Compound; Space group; Theory; Result
LaRhGe3; I4mm; r2SCAN; "smallest principal value of the plasma frequency tensor 3.89 eV; largest principal value of the plasma frequency tensor 4.15 eV; root-mean-square Fermi speed ⟨v_F²⟩^(1/2) 6.17 10⁵ m/s; resistivity–mean free path product 20.0 10⁻¹⁶ Ω m²; product of bulk resistivity and mean free path along the most favourable axis 17.4 10⁻¹⁶ Ω m²; worst-axis ρλ product 21.5 10⁻¹⁶ Ω m²"
Be12Ru; I4/mmm; PBE; "smallest principal value of the plasma frequency tensor 4.18 eV; largest principal value of the plasma frequency tensor 4.48 eV; root-mean-square Fermi speed ⟨v_F²⟩^(1/2) 5.18 10⁵ m/s; resistivity–mean free path product 15.2 10⁻¹⁶ Ω m²; product of bulk resistivity and mean free path along the most favourable axis 14.7 10⁻¹⁶ Ω m²; worst-axis ρλ product 15.5 10⁻¹⁶ Ω m²"
Lu2Rh2Pb; Cmmm; PBEsol; "smallest principal value of the plasma frequency tensor 4.47 eV; largest principal value of the plasma frequency tensor 5.31 eV; root-mean-square Fermi speed ⟨v_F²⟩^(1/2) 5.70 10⁵ m/s; resistivity–mean free path product 12.6 10⁻¹⁶ Ω m²; product of bulk resistivity and mean free path along the most favourable axis 11.5 10⁻¹⁶ Ω m²; worst-axis ρλ product 13.8 10⁻¹⁶ Ω m²"
Zr2SnB2; P-6m2; r2SCAN; "smallest principal value of the plasma frequency tensor 3.89 eV; largest principal value of the plasma frequency tensor 5.17 eV; root-mean-square Fermi speed ⟨v_F²⟩^(1/2) 8.07 10⁵ m/s; resistivity–mean free path product 18.1 10⁻¹⁶ Ω m²; product of bulk resistivity and mean free path along the most favourable axis 15.4 10⁻¹⁶ Ω m²; worst-axis ρλ product 27.6 10⁻¹⁶ Ω m²"
NiSrP; P6_3/mmc; r2SCAN; "smallest principal value of the plasma frequency tensor 0.85 eV; largest principal value of the plasma frequency tensor 5.31 eV; root-mean-square Fermi speed ⟨v_F²⟩^(1/2) 4.50 10⁵ m/s; resistivity–mean free path product 14.2 10⁻¹⁶ Ω m²; product of bulk resistivity and mean free path along the most favourable axis 9.7 10⁻¹⁶ Ω m²; worst-axis ρλ product 199.9 10⁻¹⁶ Ω m²"
Ru2YbAs2; I4/mmm; r2SCAN; "smallest principal value of the plasma frequency tensor 3.10 eV; largest principal value of the plasma frequency tensor 3.99 eV; root-mean-square Fermi speed ⟨v_F²⟩^(1/2) 4.26 10⁵ m/s; resistivity–mean free path product 18.2 10⁻¹⁶ Ω m²; product of bulk resistivity and mean free path along the most favourable axis 13.2 10⁻¹⁶ Ω m²; worst-axis ρλ product 22.5 10⁻¹⁶ Ω m²"
MgIrAl2; P42/mnm; PBE; "smallest principal value of the plasma frequency tensor 1.81 eV; largest principal value of the plasma frequency tensor 1.96 eV; root-mean-square Fermi speed ⟨v_F²⟩^(1/2) 2.63 10⁵ m/s; resistivity–mean free path product 55.2 10⁻¹⁶ Ω m²; product of bulk resistivity and mean free path along the most favourable axis 45.2 10⁻¹⁶ Ω m²; worst-axis ρλ product 62.1 10⁻¹⁶ Ω m²"
LaLiI2; P-3m1; r2SCAN+rVV10; "smallest principal value of the plasma frequency tensor 0.72 eV; largest principal value of the plasma frequency tensor 3.01 eV; root-mean-square Fermi speed ⟨v_F²⟩^(1/2) 4.91 10⁵ m/s; resistivity–mean free path product 40.9 10⁻¹⁶ Ω m²; product of bulk resistivity and mean free path along the most favourable axis 28.1 10⁻¹⁶ Ω m²; worst-axis ρλ product 461.8 10⁻¹⁶ Ω m²"
Ti5MgN6; C2/m; r2SCAN; "smallest principal value of the plasma frequency tensor 4.03 eV; largest principal value of the plasma frequency tensor 5.94 eV; root-mean-square Fermi speed ⟨v_F²⟩^(1/2) 5.27 10⁵ m/s; resistivity–mean free path product 10.9 10⁻¹⁶ Ω m²; product of bulk resistivity and mean free path along the most favourable axis 8.0 10⁻¹⁶ Ω m²; worst-axis ρλ product 15.5 10⁻¹⁶ Ω m²"
GaMgBa; P4/nmm; PBEsol; "smallest principal value of the plasma frequency tensor 1.19 eV; largest principal value of the plasma frequency tensor 3.62 eV; root-mean-square Fermi speed ⟨v_F²⟩^(1/2) 3.42 10⁵ m/s; resistivity–mean free path product 20.1 10⁻¹⁶ Ω m²; product of bulk resistivity and mean free path along the most favourable axis 14.5 10⁻¹⁶ Ω m²; worst-axis ρλ product 94.4 10⁻¹⁶ Ω m²"
Sr3Ge2N2; P2_1/m; PBEsol; "smallest principal value of the plasma frequency tensor 0.52 eV; largest principal value of the plasma frequency tensor 3.81 eV; root-mean-square Fermi speed ⟨v_F²⟩^(1/2) 5.15 10⁵ m/s; resistivity–mean free path product 49.6 10⁻¹⁶ Ω m²; product of bulk resistivity and mean free path along the most favourable axis 17.5 10⁻¹⁶ Ω m²; worst-axis ρλ product 921.2 10⁻¹⁶ Ω m²"
InPd5S; P4/mmm; r2SCAN; "smallest principal value of the plasma frequency tensor 3.12 eV; largest principal value of the plasma frequency tensor 3.52 eV; root-mean-square Fermi speed ⟨v_F²⟩^(1/2) 3.74 10⁵ m/s; resistivity–mean free path product 19.9 10⁻¹⁶ Ω m²; product of bulk resistivity and mean free path along the most favourable axis 19.2 10⁻¹⁶ Ω m²; worst-axis ρλ product 20.3 10⁻¹⁶ Ω m²"
CdPt2Ca2; Immm; r2SCAN; "smallest principal value of the plasma frequency tensor 4.27 eV; largest principal value of the plasma frequency tensor 5.47 eV; root-mean-square Fermi speed ⟨v_F²⟩^(1/2) 7.04 10⁵ m/s; resistivity–mean free path product 15.0 10⁻¹⁶ Ω m²; product of bulk resistivity and mean free path along the most favourable axis 12.0 10⁻¹⁶ Ω m²; worst-axis ρλ product 21.6 10⁻¹⁶ Ω m²"
BaCaCu2P2; P-3m1; r2SCAN; "smallest principal value of the plasma frequency tensor 0.66 eV; largest principal value of the plasma frequency tensor 1.73 eV; root-mean-square Fermi speed ⟨v_F²⟩^(1/2) 3.15 10⁵ m/s; resistivity–mean free path product 85.0 10⁻¹⁶ Ω m²; product of bulk resistivity and mean free path along the most favourable axis 62.6 10⁻¹⁶ Ω m²; worst-axis ρλ product 297.5 10⁻¹⁶ Ω m²"
ScZr3Cd4; Im-3m; PBE; "smallest principal value of the plasma frequency tensor 2.66 eV; largest principal value of the plasma frequency tensor 2.66 eV; root-mean-square Fermi speed ⟨v_F²⟩^(1/2) 2.52 10⁵ m/s; resistivity–mean free path product 19.3 10⁻¹⁶ Ω m²; product of bulk resistivity and mean free path along the most favourable axis 19.3 10⁻¹⁶ Ω m²; worst-axis ρλ product 19.3 10⁻¹⁶ Ω m²"
Ca3Ag2ZnPb3; P-6m2; PBEsol; "smallest principal value of the plasma frequency tensor 3.77 eV; largest principal value of the plasma frequency tensor 4.99 eV; root-mean-square Fermi speed ⟨v_F²⟩^(1/2) 6.31 10⁵ m/s; resistivity–mean free path product 18.8 10⁻¹⁶ Ω m²; product of bulk resistivity and mean free path along the most favourable axis 14.0 10⁻¹⁶ Ω m²; worst-axis ρλ product 22.7 10⁻¹⁶ Ω m²"
Rh2Ru2NdB4; P-4; PBEsol; "smallest principal value of the plasma frequency tensor 1.26 eV; largest principal value of the plasma frequency tensor 3.49 eV; root-mean-square Fermi speed ⟨v_F²⟩^(1/2) 1.99 10⁵ m/s; resistivity–mean free path product 22.4 10⁻¹⁶ Ω m²; product of bulk resistivity and mean free path along the most favourable axis 10.5 10⁻¹⁶ Ω m²; worst-axis ρλ product 51.0 10⁻¹⁶ Ω m²"
Ga5ReMoGe; Cmmm; r2SCAN; "smallest principal value of the plasma frequency tensor 1.93 eV; largest principal value of the plasma frequency tensor 2.27 eV; electron group velocity at the Fermi surface 2.67 10⁵ m/s; resistivity–mean free path product 31.0 10⁻¹⁶ Ω m²; product of bulk resistivity and mean free path along the most favourable axis 28.0 10⁻¹⁶ Ω m²; worst-axis ρλ product 36.7 10⁻¹⁶ Ω m²"
SnIn4CdLu2; I4/mmm; r2SCAN+rVV10; "smallest principal value of the plasma frequency tensor 5.17 eV; largest principal value of the plasma frequency tensor 5.64 eV; root-mean-square Fermi speed ⟨v_F²⟩^(1/2) 7.85 10⁵ m/s; resistivity–mean free path product 14.6 10⁻¹⁶ Ω m²; product of bulk resistivity and mean free path along the most favourable axis 13.4 10⁻¹⁶ Ω m²; worst-axis ρλ product 15.3 10⁻¹⁶ Ω m²"
Ta2PdSe6; C2/m; PBEsol; "smallest principal value of the plasma frequency tensor 0.34 eV; largest principal value of the plasma frequency tensor 3.03 eV; root-mean-square Fermi speed ⟨v_F²⟩^(1/2) 3.80 10⁵ m/s; resistivity–mean free path product 57.9 10⁻¹⁶ Ω m²; product of bulk resistivity and mean free path along the most favourable axis 24.8 10⁻¹⁶ Ω m²; worst-axis ρλ product 858.1 10⁻¹⁶ Ω m²"
Cd5PtY3; P-6; PBEsol; "smallest principal value of the plasma frequency tensor 2.43 eV; largest principal value of the plasma frequency tensor 4.48 eV; root-mean-square Fermi speed ⟨v_F²⟩^(1/2) 3.52 10⁵ m/s; resistivity–mean free path product 18.5 10⁻¹⁶ Ω m²; product of bulk resistivity and mean free path along the most favourable axis 10.7 10⁻¹⁶ Ω m²; worst-axis ρλ product 29.1 10⁻¹⁶ Ω m²"
AlReSi; P4/mmm; PBE; "smallest principal value of the plasma frequency tensor 1.70 eV; largest principal value of the plasma frequency tensor 2.08 eV; root-mean-square Fermi speed ⟨v_F²⟩^(1/2) 3.92 10⁵ m/s; resistivity–mean free path product 61.1 10⁻¹⁶ Ω m²; product of bulk resistivity and mean free path along the most favourable axis 50.5 10⁻¹⁶ Ω m²; worst-axis ρλ product 68.4 10⁻¹⁶ Ω m²"
GaNb3HfC3; P3m1; r2SCAN; "smallest principal value of the plasma frequency tensor 1.01 eV; largest principal value of the plasma frequency tensor 1.25 eV; root-mean-square Fermi speed ⟨v_F²⟩^(1/2) 3.14 10⁵ m/s; resistivity–mean free path product 117.9 10⁻¹⁶ Ω m²; product of bulk resistivity and mean free path along the most favourable axis 105.4 10⁻¹⁶ Ω m²; worst-axis ρλ product 154.5 10⁻¹⁶ Ω m²"
Bi2Pd2Ba3S; P6_3/mmc; PBEsol; "smallest principal value of the plasma frequency tensor 0.20 eV; largest principal value of the plasma frequency tensor 4.09 eV; root-mean-square Fermi speed ⟨v_F²⟩^(1/2) 4.79 10⁵ m/s; resistivity–mean free path product 26.1 10⁻¹⁶ Ω m²; product of bulk resistivity and mean free path along the most favourable axis 17.5 10⁻¹⁶ Ω m²; charge-current spin polarization Pj (majority spin positive) 0.0 %"